First-principles data

Q: What does rev-vdW-DF2 give for the band of the O-H stretch of OH bonded to Si (one mode per cell) at the reacting site after the step In-O-H* + HfCl4 → In-O-HfCl3* + HCl (earlier: InMe3 binds at O-H and loses Me as CH4, then H2O replaces the grafted group's Me with OH, releasing CH4 (twice)) on α-cristobalite SiO2(101) with 4.9 single silanols per nm² (1.6 nm² cell) (remark: the product may have lower forms)?
A: The d_avg of the bonds involved in the stretching mode is 0.972 Å.